Calculated properties

[DD-RSH-CAM] aureolin (CoK₃N₆O₁₂), neutral O vacancy, supercell size: 44 atoms: computed widest gap near the Fermi level = 5.422 eV, computed gap between filled and empty levels = 5.422 eV
[WC] orthorhombic Sn₈PtCo [C222, No. 21] (remark: doubtful: it includes the strain energy of another functional's geometry): energy of mixing from PtSn4 and CoSn4 in the Ccce structure = -9.714 meV/atom